First-principles data

| Formula | Symmetry | Theory | rms atomic displacement of magnesium per Cartesian direction at 298 K [Å] | rms atomic displacement of platinum per Cartesian direction at 298 K [Å] | rms atomic displacement of oxygen per Cartesian direction at 298 K [Å] |
|---|---|---|---|---|---|
| Mg2Pt3O8 | C2/m | DFT (r2SCAN) | 0.080 | 0.059 | 0.077 |